Formula & Space group & System & Method & V/N [Å³ per atom] \\
\hline
BaPbH$_{6}$ & R-3m & at 16 GPa & GGA-PBE & 10.5 \\